CrTeBr in I41md by r2SCAN+rVV10 -> calculated band gap 0.7 eV